First-principles data

## (100) 180° DW in polar Pca21-phase ZrO2, with the tetragonal pattern reversed and the polar layers in register, strained across the polar axis by 0% along a and +1.5% along b
r2SCAN+rVV10 results
average bond length of Zr in the domain interior: 2.167 Å
mean bond distance around Zr atoms at the domain wall: 2.179 Å
Zr mean bond length (moving domain wall, transition state): 2.168 Å